{"formula": "RhSb₁₆Si₁₆Te₄₇", "sg": "#1", "xc": "r2SCAN+rVV10", "formation energy [eV/atom]": -0.12}
{"formula": "magnesium hafnium nitride (MgHf₃N)", "sg": "#63", "case": "point defect Beᵢ", "xc": "r²SCAN", "binding energy of one added Be atom [eV]": -1.55, "volume that one added Be atom takes up [Å³]": 11.4, "change of the cell's net moment with one Be atom added [μB]": 0.00}
{"formula": "niobium selenide (NbSe)", "sg": "#225", "case": "spin polarization neglected", "xc": "r²SCAN", "volume [Å³/atom]": 18.7}
{"formula": "Bi₂₄ZrSb₇Te₄₈", "sg": "#8", "xc": "r2SCAN+rVV10", "net magnetic moment [μB/atom]": 0.00}
{"formula": "ZrI2", "sg": "Pmn21", "xc": "the study of doping limits (r2SCAN+rVV10, against HSE06's band edges)", "n-type doping limit below the conduction-band bottom [eV]": -0.725}
{"formula": "Mg2HfO4", "sg": "C2/m", "xc": "r²SCAN", "computed band gap [eV]": 4.42}
{"formula": "TlTiWO₅F", "sg": "#46", "xc": "r2SCANh", "computed band gap [eV]": 4.24}
{"formula": "PdZnIn intermetallic", "sg": "#62", "case": "(100)-oriented surface", "xc": "r²SCAN", "work function [eV]": 4.03}
{"formula": "Ge₂As₂Se₅", "sg": "#164", "case": "point defect Nᵢ", "xc": "a hydrogen-like model (on r2SCAN+rVV10's band mass)", "remark": "a hydrogen-like estimate", "defect's acceptor level, above the valence-band top [eV]": 0.00}
{"formula": "barium titanium oxide (Ba₃Ti₂O₇)", "sg": "#42", "xc": "the study of doping limits (r2SCAN, against HSE06's band edges)", "n-type doping limit below the conduction-band bottom [eV]": -0.76, "p-type doping limit above the valence-band top [eV]": 1.20}
{"formula": "Mg₆SeS₅", "sg": "#12", "xc": "r²SCAN", "volume [Å³/atom]": 18.1}
{"formula": "ZnNiGeO₄", "sg": "#91", "case": "(001)-oriented surface", "xc": "the study of adsorption in HSE06+D4 (starting from r2SCAN's structures)", "adsorption energy of OH by HSE06+D4 [eV]": 1.02}
{"formula": "CsAuSe2", "sg": "P4/mbm", "case": "neutral Se vacancy", "xc": "r²SCAN", "change of the net moment by a vacancy [μB]": 0.00}
{"formula": "cesium yttrium selenide (CsYSe₂)", "sg": "#166", "case": "point defect As_Se", "xc": "r2SCAN+rVV10", "defect's Huang-Rhys factor": 23.1, "room-temperature width of the acceptor's emission band [eV]": 0.37}
{"formula": "silver gallium oxide (AgGaO₂)", "sg": "#33", "xc": "r²SCAN", "computed band gap [eV]": 0.72, "experimental value": "band gap 2.18 eV (β, cristobalite structure)"}
{"formula": "Th₄As₃S", "sg": "#13", "case": "(121)-oriented surface", "xc": "r²SCAN", "adsorption energy of whole NH3 in r2SCAN [eV]": -0.99}